Within scalar-relativistic LDA, the isolated neutral Ar–Ge diatomic system (state: lowest found, energy reference: free atoms) (remark: not checked against measurements) is found to have an interaction energy (1.8 Å apart) of 3.401 eV, an interaction energy (2 Å apart) of 1.278 eV, an interaction energy (2.2 Å apart) of 0.330 eV, an interaction energy (2.4 Å apart) of -0.065 eV, an interaction energy (2.6 Å apart) of -0.201 eV and an interaction energy (2.8 Å apart) of -0.220 eV. Within scalar-relativistic CCSD(T), the isolated neutral He–Re diatomic system (state: lowest found, energy reference: free atoms) (remark: not checked against measurements; lacks spin-orbit coupling, which matters here) is found to have an interaction energy (0.6 Å apart) of 142.6 eV, an interaction energy (0.7 Å apart) of 84.20 eV, an interaction energy (0.8 Å apart) of 51.64 eV, an interaction energy (0.9 Å apart) of 32.39 eV, an interaction energy (1 Å apart) of 20.65 eV and an interaction energy (1.1 Å apart) of 13.32 eV. the isolated neutral Ga–W diatomic system (state: lowest found, energy reference: free atoms) was studied in scalar-relativistic LDA (remark: not checked against measurements), where its interaction energy (0.35 Å apart) equals 7977.5 eV, its interaction energy (0.4 Å apart) equals 5389.4 eV, its interaction energy (0.45 Å apart) equals 3774.6 eV, its interaction energy (0.5 Å apart) equals 2711.3 eV, its interaction energy (0.6 Å apart) equals 1437.2 eV and its interaction energy (0.7 Å apart) equals 781.6 eV. the isolated neutral K–Ge diatomic system (state: lowest found, energy reference: free atoms) was studied in scalar-relativistic MP2 (remark: not checked against measurements), where its interaction energy (0.5 Å apart) equals 1158.2 eV, its interaction energy (0.6 Å apart) equals 626.9 eV, its interaction energy (0.7 Å apart) equals 371.2 eV, its interaction energy (0.8 Å apart) equals 236.7 eV, its interaction energy (0.9 Å apart) equals 157.1 eV and its interaction energy (1 Å apart) equals 105.5 eV. Within scalar-relativistic MP2, an isolated pair of neutral Nb and Re atoms (lowest electronic state found, relative to the separate atoms) (remark: not checked against measurements; less sure, as one determinant describes the pair poorly) is found to have an interaction energy (0.9 Å apart) of 364.7 eV and an interaction energy (1 Å apart) of 215.3 eV. Within scalar-relativistic LDA, an isolated pair of neutral Ne and In atoms (lowest electronic state found, relative to the separate atoms) (remark: not checked against measurements) is found to have an interaction energy (3 Å apart) of -0.046 eV. the isolated neutral Ar–Rb diatomic system (state: lowest found, energy reference: free atoms) was studied in scalar-relativistic LDA (remark: not checked against measurements), where its interaction energy (1.1 Å apart) equals 93.84 eV, its interaction energy (1.2 Å apart) equals 66.26 eV, its interaction energy (1.3 Å apart) equals 47.77 eV, its interaction energy (1.4 Å apart) equals 35.03 eV, its interaction energy (1.5 Å apart) equals 25.48 eV and its interaction energy (1.6 Å apart) equals 18.50 eV. the isolated neutral Sc–Zn diatomic system (state: lowest found, energy reference: free atoms) was studied in scalar-relativistic LDA (remark: not checked against measurements), where its interaction energy (0.2 Å apart) equals 11525.1 eV, its interaction energy (0.25 Å apart) equals 7011.5 eV, its interaction energy (0.3 Å apart) equals 4513.5 eV, its interaction energy (0.35 Å apart) equals 3067.7 eV, its interaction energy (0.4 Å apart) equals 2184.1 eV and its interaction energy (0.45 Å apart) equals 1588.4 eV. the isolated neutral N–Hf diatomic system (state: lowest found, energy reference: free atoms) was studied in scalar-relativistic PBE0 (remark: not checked against measurements), where its interaction energy (0.2 Å apart) equals 8006.8 eV, its interaction energy (0.25 Å apart) equals 4871.3 eV, its interaction energy (0.3 Å apart) equals 3167.1 eV, its interaction energy (0.35 Å apart) equals 2127.3 eV, its interaction energy (0.4 Å apart) equals 1464.5 eV and its interaction energy (0.45 Å apart) equals 1035.8 eV. the isolated neutral Re–Au diatomic system (state: lowest found, energy reference: free atoms) was studied in scalar-relativistic ωB97M-V (remark: not checked against measurements; lacks spin-orbit coupling, which matters here), where its interaction energy (1.1 Å apart) equals 198.2 eV, its interaction energy (1.2 Å apart) equals 124.5 eV, its interaction energy (1.3 Å apart) equals 79.08 eV, its interaction energy (1.4 Å apart) equals 50.72 eV, its interaction energy (1.5 Å apart) equals 32.80 eV and its interaction energy (1.6 Å apart) equals 21.35 eV. the isolated neutral Si–Hf diatomic system (state: lowest found, energy reference: free atoms) was studied in scalar-relativistic Hartree-Fock (remark: not checked against measurements; lacks spin-orbit coupling, which matters here), where its interaction energy (1.5 Å apart) equals 15.11 eV, its interaction energy (1.6 Å apart) equals 9.824 eV, its interaction energy (1.8 Å apart) equals 3.778 eV, its interaction energy (2 Å apart) equals 1.010 eV and its interaction energy (2.2 Å apart) equals -0.544 eV. the isolated neutral H–Sb diatomic system (state: lowest found, energy reference: free atoms) was studied in scalar-relativistic PBE0 (remark: not checked against measurements), where its interaction energy (0.6 Å apart) equals 70.84 eV, its interaction energy (0.7 Å apart) equals 43.53 eV, its interaction energy (0.8 Å apart) equals 26.92 eV, its interaction energy (0.9 Å apart) equals 16.21 eV, its interaction energy (1 Å apart) equals 9.180 eV and its interaction energy (1.1 Å apart) equals 4.569 eV.